Computed values

When BaBi [C2/m] is calculated with r²SCAN+rVV10, the nearest neighbours (Bi–Bi) is 3.05 Å and the nearest neighbours (Ba–Bi) is 3.55 Å. When C6H18Cl2N2O4 [P1] is calculated with r²SCAN+rVV10, the nearest neighbours (H–O) is 0.98 Å, the nearest neighbours (H–N) is 1.03 Å, the nearest neighbours (C–H) is 1.09 Å, the nearest neighbours (C–O) is 1.22 Å and the nearest neighbours (H–Cl) is 1.97 Å. We ran r²SCAN on Al2CuLaPt [P4/nmm] and found that its nearest neighbours (Cu–Al) is 2.49 Å, its nearest neighbours (Pt–Al) is 2.51 Å and its nearest neighbours (La–Cu) is 3.28 Å. We ran r²SCAN on MoNi12Sb3 [P4/mmm] and found that its nearest neighbours (Mo–Ni) is 2.52 Å, its nearest neighbours (Ni–Ni) is 2.52 Å and its nearest neighbours (Ni–Sb) is 2.59 Å. When GaMg2Rh3 [Cmmm] is calculated with r²SCAN, the nearest neighbours (Rh–Ga) is 2.56 Å and the nearest neighbours (Mg–Rh) is 2.65 Å. We ran r²SCAN+rVV10 on AsBa2LiO [P21/m] and found that its nearest neighbours (Li–O) is 1.86 Å, its nearest neighbours (Ba–O) is 2.56 Å and its nearest neighbours (Li–As) is 2.58 Å. We ran r²SCAN+rVV10 on AsPt3Te4Y8 [R-3m] and found that its nearest neighbours (Y–Pt) is 2.83 Å, its nearest neighbours (Y–As) is 2.90 Å and its nearest neighbours (Y–Te) is 3.11 Å. When HfTa2 [P63/mmc] is calculated with r²SCAN, the nearest neighbours (Ta–Ta) is 2.70 Å and the nearest neighbours (Hf–Ta) is 3.19 Å. We ran r²SCAN on InRu2Sn [Fm-3m] and found that its nearest neighbours (Ru–In) is 2.77 Å and its nearest neighbours (Ru–Sn) is 2.77 Å. We ran r²SCAN on Au6MgPt [I4/mmm] and found that its nearest neighbours (Au–Au) is 2.85 Å and its nearest neighbours (Mg–Pt) is 2.85 Å. When Am2Zr2O7 [Fd-3m] is calculated with r²SCAN, the nearest neighbours (Zr–O) is 2.09 Å and the nearest neighbours (Am–O) is 2.31 Å. We ran r²SCAN on Ti5Mn4Au [P4/mmm] and found that its nearest neighbours (Ti–Mn) is 2.53 Å and its nearest neighbours (Ti–Au) is 2.84 Å. We ran r²SCAN+rVV10 on CuGe4Te5 [I4/mmm] and found that its nearest neighbours (Cu–Te) is 2.76 Å and its nearest neighbours (Ge–Te) is 2.85 Å. We ran r²SCAN on GeNi2Zn2 [P-3m1] and found that its nearest neighbours (Ni–Ge) is 2.36 Å and its nearest neighbours (Ni–Zn) is 2.48 Å. When AsCl3P2Sr6 [C2/m] is calculated with r²SCAN+rVV10, the nearest neighbours (Sr–P) is 2.98 Å, the nearest neighbours (Sr–As) is 3.03 Å and the nearest neighbours (Sr–Cl) is 3.18 Å. When Br9Cu2K3Ni [C2/m] is calculated with r²SCAN+U+rVV10, the nearest neighbours (Ni–Br) is 2.42 Å, the nearest neighbours (Cu–Br) is 2.45 Å and the nearest neighbours (K–Br) is 3.18 Å. When C3H13Cl2N3OPt [P-1] is calculated with r²SCAN+rVV10, the nearest neighbours (N–H) is 1.02 Å, the nearest neighbours (H–C) is 1.09 Å, the nearest neighbours (C–O) is 1.24 Å, the nearest neighbours (N–C) is 1.33 Å, the nearest neighbours (N–Pt) is 2.04 Å and the nearest neighbours (Pt–Cl) is 2.32 Å. When Au5CaSc4 [P4/mmm] is calculated with r²SCAN, the nearest neighbours (Sc–Au) is 2.85 Å and the nearest neighbours (Ca–Au) is 3.19 Å. When Ac3Cs4LaS8 [R-3m] is calculated with r²SCAN+rVV10, the nearest neighbours (La–S) is 2.94 Å, the nearest neighbours (Ac–S) is 3.00 Å and the nearest neighbours (Cs–S) is 3.54 Å. We ran r²SCAN on SrMg2Ni [Cmcm] and found that its nearest neighbours (Mg–Ni) is 2.70 Å and its nearest neighbours (Sr–Ni) is 3.17 Å. We ran r²SCAN+rVV10 on RbAgPuSe2S [P21/m] and found that its nearest neighbours (Ag–Se) is 2.64 Å, its nearest neighbours (Pu–S) is 2.72 Å and its nearest neighbours (Rb–S) is 3.38 Å. We ran r²SCAN+U+rVV10 on Br5InMnSr [C2/c] and found that its nearest neighbours (Mn–Br) is 2.52 Å, its nearest neighbours (Sr–Br) is 2.94 Å and its nearest neighbours (In–Br) is 3.07 Å. When AlAs3Ni4 [P-6m2] is calculated with r²SCAN, the nearest neighbours (Ni–As) is 2.36 Å and the nearest neighbours (Ni–Al) is 2.43 Å. We ran r²SCAN on PtV11 [Immm] and found that its nearest neighbours (V–V) is 2.50 Å and its nearest neighbours (V–Pt) is 2.63 Å.